With HSE06, we obtain for In3Ga2P3Sb2 (Cm) a minimum atomic pair distance r_min of 2.391 angstrom.